{"compound": "amorphous indium gallium zinc oxide with an atomic ratio of In:Ga:Zn = 5:1:6", "system": "O atom (neighbours Ga at 1.85 Å (which has 4 O), Zn at 2.03 Å (4 O), In at 2.12 Å (5 O); 3.22 Å from the defect) at an O vacancy (charge 0; the missing O was bonded to 3 In; nearest metals In at 1.3 Å, In at 2.2 Å, In at 3.0 Å, Zn at 3.3 Å and In at 3.3 Å), 1 eV broadening, energy scale calibrated to ZnO's measured peak", "method": "r²SCAN with a full core hole", "remark": "such values missed their lab check; a learned potential made the glass; includes a lasting rearrangement of the glass", "photon energy at which the O K-edge absorption cross section first reaches 0.25 Mb [eV]": 531.75, "O K-edge XAS intensity-weighted average energy (IWAE, 528–548 eV) [eV]": 538.15, "O K-edge XAS peak position (1st of 4 peaks) [eV]": 533.7, "E_peak (O K-edge XAS, 2nd of 4 peaks) [eV]": 537.4, "energy of the 3rd of 4 absorption maxima at the oxygen K edge [eV]": 539.5, "O K-edge XANES peak energy (peak 4 of 4) [eV]": 544.2}
{"compound": "O on Se's site beside a vacancy of Se across the layer in free-standing monolayer 2H-MoSe2", "method": "r²SCAN+rVV10", "remark": "a lower bound, as the guest's own compounds aren't counted; not checked against measurements", "formation energy of the neutral defect under Mo-rich conditions, with μ_O referenced to O2 gas [eV]": -0.96, "formation energy of the neutral defect under Se-rich conditions, with μ_O referenced to O2 gas [eV]": 1.08}
{"compound": "gas-phase dissociative ionization e⁻ + Zr(NCO)(OMe)3 → Zr(NCO)(OMe)2⁺ + OCH3 + 2 e⁻", "method": "ωB97M-V//ωB97X-D3(BJ)", "remark": "not checked against measurements", "thermochemical threshold at 0 K [eV]": 11.25}
{"compound": "low quartz (SiO2)", "system": "Si interstitial, charge +3, spin 1/2, about C1 symmetry, nucleus: O with 2 Si at 1.58 to 1.67 Å, 1.58 Å from the atom with the most spin", "method": "DD-PBE0 on HSE06 geometries", "remark": "this charge is never the stable one", "¹⁷O hyperfine coupling (Axx + Ayy + Azz)/3 [MHz]": -76.3, "anisotropic ¹⁷O hyperfine coupling constant b (A∥ = a + 2b) [MHz]": -8.96, "¹⁷O nuclear quadrupole coupling e²Qq/h [MHz]": -5.28, "∫(ρ↑ − ρ↓) dV over the atom's Voronoi cell [electrons]": 0.046}
{"compound": "H/Si0.5Ge0.5(100)-(2×1) at a coverage of one H on each dimer atom", "system": "etch step (*Ge)2(*GeH)SiF + HF(g) → (*Ge)(*GeH)SiF2 + *GeH (HF breaking the Si-Ge back bond), at the Si that starts bonded to F at 1.61, Ge at 2.38, Ge at 2.39 and Ge at 2.45 Å, whose 2.39 Å bond breaks, 1.22 nm² cell", "method": "HSE06-D3(BJ)//r²SCAN+rVV10", "remark": "its k-points omit Γ, so the gap may be too wide; one random arrangement of the alloy", "theoretical electronic band gap of the thin slab prior to the step, with surface states included [eV]": 2.03, "highest occupied orbital energy of the initial slab on the absolute vacuum scale [eV]": -5.44, "pre-reaction lowest unoccupied energy level of the slab with respect to vacuum [eV]": -3.41, "theoretical energy gap Eg of the thin slab with its surface states at the transition state [eV]": 1.97, "theoretical band gap of the thin slab with adsorbed products, including surface states [eV]": 2.15}
{"compound": "the reaction SiClF2* → SiClF* + F* on Si-terminated MnP-type RhSi(011) (axes b < a < c)", "method": "rev-vdW-DF2", "remark": "this method missed its lab check", "ETS − EIS, with the adsorbed reactant as initial state [eV]": 0.24}
{"compound": "InGaZnO4 (amorphous, low density, 5.24 g/cm³)", "system": "O atom (bonded to 1 In, 2 Ga and 1 Zn; to 1 In and 2 Ga without the defect; 2.95 Å from the defect) at an O vacancy holding one H (charge -1; as H on metal; the missing O was bonded to 2 In and 1 Zn; nearest metals In at 1.6 Å, In at 1.8 Å, Zn at 2.2 Å, Zn at 2.6 Å and In at 3.4 Å)", "method": "HSE06 on r²SCAN geometries", "remark": "such values missed their lab check; a learned potential made the glass; metals trap two of the electrons, and in HSE06 such forms are almost never as stable as charge +1", "¹⁷O QCC (C_Q) [MHz]": -3.49}
{"compound": "amorphous In-Zn oxide (In:Zn = 1:3)", "system": "Zn atom (bonded to 5 O; 2.59 Å from the defect) at interstitial H (charge +1; as a hydroxyl; nearest metals Zn at 2.5 Å, In at 2.6 Å, Zn at 2.6 Å, Zn at 2.6 Å and Zn at 2.6 Å)", "method": "DFT-r2SCAN", "remark": "such values missed their lab check; a learned potential made the glass", "zinc-67 quadrupolar coupling C_Q [MHz]": 12.0, "asymmetry parameter of the nuclear quadrupole interaction": 0.70}
{"compound": "amorphous Si3N4 with 4.3 NH2 and 4.3 NH per nm²", "system": "reaction N-[C3H7Cl2Si]* + HfCl4 → N-HfCl3* + [C3H7Cl2Si]Cl at a full inhibitor layer of trichloro(propyl)silane (bound by Si(nPr)Cl3 + H* → SiC3H7Cl2* + HCl; 2.6 per nm²), less one molecule per cell,, 1.16 nm² cell, gas at 10 Pa", "method": "transition-state theory on rev-vdW-DF2//r²SCAN+rVV10", "remark": "not checked against measurements; an unconfirmed saddle; its edge-sharing tetrahedra may be unusually reactive; one patch of a glass that a learned potential made; the slab has a lower form; with estimated vibrations", "kB T² d ln k/dT for the reaction from the adsorbed state at 250 °C [eV]": 1.59, "log10 of the rate constant from the adsorbed state in s⁻¹ at 250 °C": -2.2, "log10(k_−1/s⁻¹) for the reverse step at 250 °C": 1.1, "log10 γ (γ = reaction probability per collision) at 250 °C": -16.8}
{"compound": "an isolated pair of neutral S and Ru atoms", "system": "lowest electronic state found, classical scattering by the repulsive part of the potential, by centre-of-mass energy", "method": "scalar-relativistic CCSD(T)", "remark": "not checked against measurements", "momentum transfer cross-section σmt at a collision energy of 100 eV [Å²]": 3.66}
{"compound": "the gas-phase dissociative electron attachment e⁻ + RuO(OH)2 → RuO(OH) + OH⁻", "method": "r²SCAN-D4//ωB97X-D3(BJ)", "remark": "not checked against measurements; a ground state's spin is unsure", "thermochemical threshold at 0 K [eV]": 2.19}
{"compound": "the gas-phase dissociation AlCl⁺ → Al + Cl⁺", "method": "ωB97M-V//ωB97X-D3(BJ)", "remark": "not checked against measurements", "E_diss at 0 K [eV]": 9.00}
{"compound": "Si(110) surface covered with adsorbed chlorine", "system": "reaction GeH4(g) + Cl* → H* + GeH3Cl(g) (exchange with a surface group; the two bonds swap partners) at a surface Si atom, 1.25 nm² cell", "method": "r²SCAN+rVV10", "remark": "includes the strain of a crowded layer", "TS distance between the H and Si atoms that become bonded [Å]": 1.61, "TS distance between the Ge and Cl atoms that become bonded [Å]": 2.42, "R(H-Ge) in the transition-state geometry, bond broken [Å]": 2.02, "R(Si-Cl) in the transition-state geometry, bond broken [Å]": 2.21, "lower limit of the transition-state imaginary frequency [1/cm]": 245}
{"compound": "gas-phase reaction SiH3(GeH3) → SiH3 + GeH3", "method": "PBE0-D3(BJ)", "R(Si-Ge_LG) in the reactant, LG = leaving group [Å]": 2.370, "Σ(Wiberg-Mayer bond orders) to the leaving ligand": 1.00, "relaxed force constant of the breaking bond [N/m]": 163, "q_Bader(leaving ligand) in the reactant [e]": -0.17, "De to unrelaxed fragments [kJ/mol]": 312}
{"compound": "amorphous Ta3N5", "system": "one H2O molecule, at one cell's lowest site, centred 2.33 Å from the nearest atom of the undisturbed glass, closest contact H to N 2.20 Å, at rest", "method": "r²SCAN+rVV10", "remark": "a learned potential made the glass; for the intact gas, which may also react with the glass", "harmonic vibrational frequency of the guest's 7th highest mode with the glass atoms frozen [1/cm]": 330, "harmonic vibrational frequency of the guest's 8th highest mode with the glass atoms frozen [1/cm]": 290, "harmonic vibrational frequency of the guest's 9th highest mode with the glass atoms frozen [1/cm]": 180}
{"compound": "EtI adsorbed on 4H-SiC(0001), with one OH on each top Si atom", "system": "coverage 1.02 per nm², intact", "method": "r²SCAN+rVV10", "remark": "an idealized termination", "Bader net charge on the adsorbed molecule or its fragments [e]": 0.02, "vacuum energy level shift on adsorption [eV]": 0.08}
{"compound": "TiAl intermetallic", "space_group": "No. 123", "system": "N interstitial migration, at the highest saddle for diffusion in three dimensions, N next to 2 Al and 2 Ti", "method": "DFT-r2SCAN", "remark": "run without spin, though r2SCAN would give the crystal moments", "Bader charge on N [e]": -2.05, "QTAIM atomic basin volume of N [Å^3]": 13.2}
{"compound": "bond-breaking step that turns adsorbed CH2C into adsorbed CHC plus hydrogen adatom on Si/Ti-terminated Ti5Si3(0001)", "method": "r²SCAN+rVV10//rev-vdW-DF2", "remark": "not checked against measurements; run without spin, with rev-vdW-DF2's change with spin added; the program warned about an electronic state", "reaction energy for separately adsorbed reactants and products [eV]": -1.88}
{"compound": "molybdenite (MoS2)", "space_group": "No. 194", "system": "Hf atom occupying a Mo lattice site, with the pure elements as reservoirs", "method": "r²SCAN+rVV10 with HSE06 band edges", "remark": "not checked against measurements", "formation energy for EF in the middle of the band gap [eV]": -1.11, "favoured charge state with the Fermi energy at the middle of the band gap [e]": -1}
{"compound": "zincite (ZnO)", "system": "C at an interstitial site, in the lowest form on its migration path", "method": "DFT-HSE06", "remark": "a rival form or path lies close; not checked against measurements", "lowest of the three principal elastic dipole components, charge +4, Fermi level pinned to the VBM (positive = lattice dilation) [eV]": 33.3, "intermediate principal value of the elastic dipole tensor (positive = expansive) for charge state +4, Fermi level at the VBM [eV]": 36.9, "P1 in the +4 charge state for EF = Ev (elastic dipole principal values ordered P1 ≥ P2 ≥ P3, positive for dilatation of the crystal) [eV]": 36.9}
{"compound": "bare Mo(110)", "system": "reaction MoO2(acac)2 → C10H13MoO6* + H* (by C-H scission; MoO2(acac)2 = bis(acetylacetonato)dioxomolybdenum) at a full inhibitor layer of butanethiol (bound by BuSH → C4H9S* + ½ H2; 5.9 per nm²), less one molecule per cell,, 1.54 nm² cell, gas at 10 Pa", "method": "transition-state theory on optB88-vdW//r²SCAN+rVV10", "remark": "not checked against measurements; a product has no bond to the surface, and might desorb; an unconfirmed saddle; assumes that the H is carried off; with estimated vibrations", "lg(r_net / s⁻¹) per site, competing pathways excluded, T = 150 °C": -11.0, "lg(r_net / s⁻¹) per site, competing pathways excluded, T = 250 °C": -9.9, "lg(r_net / s⁻¹) per site, competing pathways excluded, T = 350 °C": -9.2}
{"compound": "the gas-phase ion-pair formation e⁻ + WCl3Br2 → WCl2Br2⁺ + Cl⁻ + e⁻", "method": "r²SCAN-D4//ωB97X-D3(BJ)", "remark": "not checked against measurements", "thermochemical threshold at 0 K [eV]": 7.08}
{"compound": "HfCoP (hafnium cobalt phosphide)", "space_group": "No. 62", "system": "r2SCAN structure, axes b < a < c", "method": "LAK", "remark": "its Fermi surface is small, so slight doping could change this greatly", "specific Sharvin conductance, (001) plane [×10¹⁵ S/m²]": 0.0439, "specific Sharvin conductance, (100) plane [×10¹⁵ S/m²]": 0.0382, "specific Sharvin conductance, (010) plane [×10¹⁵ S/m²]": 0.0605, "specific Sharvin conductance, (110) plane [×10¹⁵ S/m²]": 0.0565, "specific Sharvin conductance, (101) plane [×10¹⁵ S/m²]": 0.0433, "specific Sharvin conductance, (011) plane [×10¹⁵ S/m²]": 0.0579}
{"compound": "Hf(NMe2)4 adsorbed on amorphous HfO2 with 6.7 F per nm²", "system": "coverage 0.84 per nm², intact", "method": "r²SCAN+rVV10", "remark": "one small patch, and a learned potential made the glass; the surface is metastable, as it has a lower form", "distortion energy of the surface on adsorption [eV]": 0.65, "adsorbate deformation energy [eV]": 1.23, "interaction energy of adsorbate and substrate frozen in their adsorbed geometries [eV]": -4.77, "nonlocal dispersion contribution to the adsorption energy [eV]": -1.02}
{"compound": "unsupported ultrathin film of rutile-phase TiO2 (P42/mnm) consisting of 6 cation planes parallel to (100)", "system": "in-plane lattice relaxed, with areas as cut, bare", "method": "PBEsol on r²SCAN+rVV10 geometries", "remark": "not checked against measurements; these methods wrongly put other TiO2 phases below rutile", "E − E_bulk(rutile, P42/mnm) [meV per cation]": 218.3}
{"compound": "RuSi (ruthenium silicide)", "space_group": "No. 221", "system": "randomly distributed Si vacancies, 6.1 per 100 lattice sites, or 12% of the Si sites", "method": "DFT-PBEsol", "typical nearest-neighbour Si–Si separation [Å]": 2.86, "typical separation of Si from its nearest Ru neighbour [Å]": 2.43, "typical nearest-neighbour Ru–Ru separation [Å]": 2.85}
{"compound": "(0001) LaF3 surface", "system": "reaction La* + pyridine(g) → La(py)* (py = pyridine) at a top La atom (originally bonded to 9 F), 1.33 nm² cell", "method": "r²SCAN+rVV10", "remark": "not checked against measurements", "reaction energy of the ligand uptake step [eV]": -0.94}
{"compound": "one added water molecule (whole or as two hydroxyls) in amorphous In-Ga oxide (In:Ga = 3:1)", "system": "at a site beside a void where it rests at charge 0 as two hydroxyls, with O bonded to Ga at 1.94 Å, In at 2.18 Å, and O bonded to In at 2.21 Å, In at 2.23 Å, Fermi level at the conduction band minimum, against water vapour", "method": "DFT-HSE06", "remark": "a learned potential made the glass; not checked against measurements, and a related check on crystals missed; without dispersion; one site in one model", "defect formation energy E^f[X^q] for q = 0 [eV]": -1.02}
{"compound": "amorphous In-Ga-Zn oxide (In:Ga:Zn = 3:2:1)", "system": "O atom (neighbours Ga at 1.84 Å (which has 4 O), Ga at 1.88 Å (4 O), Zn at 2.02 Å (5 O); H at 2.22 Å; 2.22 Å from the defect) at interstitial H (charge 0; as H on metal; nearest metals Zn at 1.7 Å, Zn at 2.3 Å, Ga at 2.9 Å, Ga at 3.2 Å and Ga at 3.3 Å)", "method": "DFT-r2SCAN", "remark": "a learned potential made the glass; the structure isn't a minimum in HSE06; this form is never the stable one in HSE06", "Fermi contact coupling A_iso of ¹⁷O [MHz]": -43.8, "¹⁷O hyperfine tensor eigenvalue closest to zero [MHz]": -25.8, "¹⁷O hyperfine principal value (intermediate in magnitude) [MHz]": -26.0, "largest-magnitude principal value of the ¹⁷O hyperfine tensor [MHz]": -79.8}
{"compound": "reaction CH3C(CH2)C(CH3)CH2O* + O* → CH3C(CH2)C(CH3)CHO* + OH* on the Ru(10-15) surface", "method": "r²SCAN+rVV10//rev-vdW-DF2", "remark": "the same calculation in rev-vdW-DF2 missed its lab check", "activation energy Ea (reference: reactants adsorbed separately) [eV]": 1.73}
{"compound": "gas-phase NH2⁺ formation via e⁻ + MoF3(NH2) → MoF3 + NH2⁺ + 2e⁻", "method": "PBE0-D3(BJ)//ωB97X-D3(BJ)", "remark": "not checked against measurements", "thermochemical threshold at 0 K [eV]": 13.96}
{"compound": "ordered In0.75Al0.25As", "space_group": "No. 215", "system": "Zr atom occupying an Al lattice site, an ordered alloy", "method": "DD-RSH-CAM + a hydrogenic model with r²SCAN's band mass", "remark": "spin-orbit coupling matters here, and is left out; less sure for a partly filled d or f shell; this method missed its lab check", "E(+/0) - E_VBM [eV]": 1.15, "E_CBM - E(+/0) [eV]": 0.00}